Simulation summary

Within r2SCAN, P42/nmc-phase Hf0.25Zr0.75O2 with 4.69% O-site vacancies left uncompensated (zero stress, one Zr24Hf8O61 special quasirandom structure (SQS)) (remark: not checked against measurements) is found to have a shortest axis of the pseudocubic unit cell of 5.074 Å, a median of the three pseudocubic lattice parameters of 5.081 Å and a maximum pseudocubic lattice parameter of 5.201 Å. Within r2SCAN, monoclinic (P21/c) ZrO2 with Si on 6.25% of the cation sites and Ti on 6.25% of the cation sites (stress-free, one quasi-random Zr28Si2Ti2O64 cell) (remark: not checked against measurements; the monoclinic phase is strongly distorted) is found to have a shortest axis of the pseudocubic unit cell of 5.114 Å, a median of the three pseudocubic lattice parameters of 5.123 Å and a maximum pseudocubic lattice parameter of 5.355 Å. antipolar orthorhombic (Pbca) Hf0.5Zr0.5O2 with Sc on 6.25% of the cation sites and compensating vacancies on 1.56% of the O sites (clamped to the polar phase's (001) plane at +2% biaxial strain, in its own lowest orientation, one quasi-random Hf15Zr15Sc2O63 cell) was studied in r2SCAN (remark: not checked against measurements), where its shortest axis of the pseudocubic unit cell equals 4.954 Å, its median of the three pseudocubic lattice parameters equals 5.152 Å and its maximum pseudocubic lattice parameter equals 5.362 Å. antipolar orthorhombic (Pbca) Hf0.5Zr0.5O2 with Si on 6.25% of the cation sites (clamped to the polar phase's (111) plane at +3% biaxial strain, in its own lowest orientation, one quasi-random Hf15Zr15Si2O64 cell) was studied in PBEsol (remark: not checked against measurements), where its shortest axis of the pseudocubic unit cell equals 5.081 Å, its median of the three pseudocubic lattice parameters equals 5.107 Å and its maximum pseudocubic lattice parameter equals 5.270 Å. antipolar orthorhombic (Pbca) ZrO2 doped with 6.25 cat.% Ge (epitaxially strained to the (111) plane of the polar phase at +3% biaxial strain, in its own lowest-energy orientation, single Zr30Ge2O64 SQS) was studied in PBEsol (remark: not checked against measurements), where its shortest axis of the pseudocubic unit cell equals 5.086 Å, its median of the three pseudocubic lattice parameters equals 5.176 Å and its maximum pseudocubic lattice parameter equals 5.257 Å. monoclinic (P21/c) Hf0.5Zr0.5O2 with Ce on 6.25% of the cation sites (clamped to the polar phase's (001) plane at +2% biaxial strain, in its own lowest orientation, one quasi-random Hf15Zr15Ce2O64 cell) was studied in r²SCAN+rVV10 (remark: not checked against measurements), where its shortest axis of the pseudocubic unit cell equals 5.162 Å, its median of the three pseudocubic lattice parameters equals 5.168 Å and its maximum pseudocubic lattice parameter equals 5.376 Å. charge-compensated Sc-doped tetragonal ZrO2 (P42/nmc) with Sc on 6.25% of cation sites and vacancies on 1.56% of O sites (epitaxially strained to the (111) plane of the polar phase at +2% biaxial strain, in its own lowest-energy orientation, single Zr30Sc2O63 SQS) was studied in r2SCAN (remark: not checked against measurements; the tetragonal cell is distorted, and is tetragonal only on average), where its shortest axis of the pseudocubic unit cell equals 5.120 Å, its median of the three pseudocubic lattice parameters equals 5.135 Å and its maximum pseudocubic lattice parameter equals 5.248 Å. m-Hf0.5Zr0.5O2 (P21/c) (epitaxially strained to the (111) plane of the polar phase at -2% biaxial strain, in its own lowest-energy orientation, single Hf16Zr16O64 SQS) was studied in PBEsol (remark: not checked against measurements; the monoclinic phase is strongly distorted), where its shortest axis of the pseudocubic unit cell equals 5.038 Å, its median of the three pseudocubic lattice parameters equals 5.152 Å and its maximum pseudocubic lattice parameter equals 5.349 Å. charge-compensated Mn-doped tetragonal Hf0.5Zr0.5O2 (P42/nmc) with Mn on 9.38% of cation sites and vacancies on 4.69% of O sites (zero stress, one Zr15Hf14Mn3O61 special quasirandom structure (SQS)) was studied in LDA (remark: not checked against measurements; the tetragonal cell is distorted, and is tetragonal only on average; an electronic state is unsure), where its shortest axis of the pseudocubic unit cell equals 5.048 Å, its median of the three pseudocubic lattice parameters equals 5.049 Å and its maximum pseudocubic lattice parameter equals 5.052 Å. Within r2SCAN, tetragonal (P42/nmc) HfO2 with Ce on 12.5% of the cation sites, with the dopants filling adjacent cation planes in turn, normal to the polar phase's b axis (stress-free, Hf28Ce4O64 cell) (remark: the tetragonal cell has distorted in this method) is found to have a shortest axis of the pseudocubic unit cell of 5.113 Å, a median of the three pseudocubic lattice parameters of 5.146 Å and a maximum pseudocubic lattice parameter of 5.226 Å. Within PBEsol, orthorhombic antipolar HfO2 (space group No. 61, Pbca) containing aluminum on 6.25% of its cation sites and charge-balancing oxygen vacancies on 1.56% of its O sites (epitaxially strained to the (111) plane of the polar phase at -2% biaxial strain, in its own lowest-energy orientation, single Hf30Al2O63 SQS) (remark: not checked against measurements) is found to have a shortest axis of the pseudocubic unit cell of 4.950 Å, a median of the three pseudocubic lattice parameters of 4.980 Å and a maximum pseudocubic lattice parameter of 5.156 Å. Within r2SCAN, monoclinic (P21/c) HfO2 with Si on 6.25% of the cation sites (clamped to the polar phase's (111) plane at -1% biaxial strain, in its own lowest orientation, one quasi-random Hf30Si2O64 cell) (remark: not checked against measurements; the monoclinic phase is strongly distorted) is found to have a shortest axis of the pseudocubic unit cell of 5.017 Å, a median of the three pseudocubic lattice parameters of 5.152 Å and a maximum pseudocubic lattice parameter of 5.384 Å. Within LDA, antipolar orthorhombic (Pbca) ZrO2 with Ti on 6.25% of the cation sites (clamped to the polar phase's (111) plane at +2% biaxial strain, in its own lowest orientation, one quasi-random Zr30Ti2O64 cell) (remark: not checked against measurements) is found to have a shortest axis of the pseudocubic unit cell of 5.017 Å, a median of the three pseudocubic lattice parameters of 5.052 Å and a maximum pseudocubic lattice parameter of 5.239 Å. tetragonal (P42/nmc) ZrO2 co-doped with 6.25 at.% Lu and 6.25 at.% Ta (cation basis) (zero stress, one Zr28Lu2Ta2O64 special quasirandom structure (SQS)) was studied in r²SCAN+rVV10 (remark: not checked against measurements), where its shortest axis of the pseudocubic unit cell equals 5.083 Å, its median of the three pseudocubic lattice parameters equals 5.091 Å and its maximum pseudocubic lattice parameter equals 5.202 Å. Within r2SCAN, antipolar orthorhombic (Pbca) HfO2 with Al on 6.25% of the cation sites, Ti on 3.12% of the cation sites and compensating vacancies on 1.56% of the O sites (stress-free, one quasi-random Hf29Al2TiO63 cell) (remark: not checked against measurements) is found to have a shortest axis of the pseudocubic unit cell of 4.986 Å, a median of the three pseudocubic lattice parameters of 5.031 Å and a maximum pseudocubic lattice parameter of 5.198 Å. Within r2SCAN, P42/nmc tetragonal Hf0.5Zr0.5O2 containing 12.5% tellurium on the metal sites (zero stress, one Hf14Zr14Te4O64 special quasirandom structure (SQS)) (remark: not checked against measurements; the tetragonal cell is distorted, and is tetragonal only on average) is found to have a shortest axis of the pseudocubic unit cell of 5.130 Å, a median of the three pseudocubic lattice parameters of 5.159 Å and a maximum pseudocubic lattice parameter of 5.297 Å.